Compound & Space group & System & Method & Remark & Result \\
\hline
Rb2TeCl4 & I4/mmm & - & r2SCAN+rVV10 & - & density 3.18 g/cm³; energy above competing phases 47 meV/atom; cohesive energy 2.95 eV/atom \\
Sc$_{2}$MgCu$_{3}$ & P4/mmm & - & r2SCAN meta-GGA & - & density 5.13 g/cm³; energy above competing phases 32 meV/atom; cohesive energy 3.77 eV/atom; states at Fermi level 0.62 per eV per atom \\
TlCu$_{15}$Zn$_{8}$Ge$_{8}$S$_{32}$ & P-4 & - & r2SCANh & - & computed band gap 1.09 eV \\
K2NiF4-type SRO214 & - & V$_{\mathrm{O}}$[0] defect, oxygen-rich environment & r2SCAN meta-GGA & - & formation energy 3.72 eV \\
AgCd$_{2}$InSe$_{2}$S$_{2}$ & Cm & - & r2SCAN+rVV10 & - & formation energy -0.61 eV per atom \\
CuRuO4 & Pnc2 & - & r2SCAN meta-GGA & - & density 6.34 g/cm³; energy above competing phases 35 meV/atom; cohesive energy 4.44 eV/atom; states at Fermi level 0.19 per eV per atom \\
Fe$_{3}$CoGa(510) surface & Cm & - & r2SCAN meta-GGA & - & surface energy 2.13 J/m² \\
Y$_{6}$Al$_{3}$O & Cmc2$_{1}$ & - & r2SCAN meta-GGA & the magnetic order is undecided & largest atomic moment 0.07 μB; magnetisation 0.03 T; size of the spin polarisation at Fermi level 9 % \\
K$_{2}$Cu$_{2}$Te$_{5}$ & Cmcm & - & r2SCAN+rVV10 & - & elongation of the equilibrium shape 1.14; flatness of the equilibrium shape 1.068; share of the equilibrium shape on its main form of face 30 %; mean surface energy of the equilibrium shape 0.39 J/m²; formation energy of a 5 nm particle -0.419 eV per atom; sphericity of the equilibrium shape 0.96 \\
NaBa$_{3}$TaO$_{6}$ & R-3c & - & G0W0 from r2SCAN (with r2SCAN's spin-orbit coupling added) & - & computed least direct gap by G0W0 with spin-orbit coupling 5.41 eV; computed excess of the least direct gap over the band gap by G0W0 with spin-orbit coupling 0.00 eV \\
Co$_{5}$Si$_{2}$B & I4/mcm & - & r2SCAN meta-GGA & - & energy of the cheapest swap of two unlike atoms 0.76 eV \\
ordered Mg$_{0.5}$Hg$_{0.5}$Se & I-42d & - & HSE06 hybrid DFT & - & volume 27.8 Å³ per atom \\
LiRh$_{4}$Al$_{3}$ & I4/mmm & - & r2SCAN meta-GGA & - & density 8.04 g/cm³; energy above competing phases -9 meV/atom; cohesive energy 5.26 eV/atom; states at Fermi level 0.24 per eV per atom \\
Hf2Te & C2/m & (001) surface & r2SCAN meta-GGA & - & work function 3.36 eV \\
CuScSnS$_{3}$ & Cmc2$_{1}$ & - & HSE06+D3 & - & magnetic moment 0.00 μB per atom \\
Re3Ni7 & C2/m & - & r2SCAN meta-GGA & - & shear modulus 105 GPa; Young's modulus 278 GPa \\